Computed values

Compound	Symmetry	Case	Method	Remark	Result
polar orthorhombic HfO2	Pca21, #29	yttrium-aluminum pair (Y_Hf–Al_Hf), charge -1, spin 1/2, about C1 symmetry, nucleus: Y with 7 O at 2.13 to 2.56 Å, part of the defect, 2.56 Å from the atom with the most spin	HSE06	this charge is never the stable one; the electron may be partly the host's own	net spin on the atom (in its Voronoi cell) 0.002 electrons; net p spin on the atom (in its PAW sphere) 0.003 electrons; net f spin on the atom (in its PAW sphere) 0.001 electrons
diamond cubic Si	Fd-3m, #227	tellurium-gold pair (Te_Si–Au_Si), charge 0, spin 1/2, about Cs symmetry, nucleus: Te with 3 Si at 2.56 to 2.57 Å and 1 Au at 2.75 Å, part of the defect, 2.75 Å from the atom with the most spin	r2SCAN on HSE06 geometries	-	net spin on the atom (in its Voronoi cell) 0.006 electrons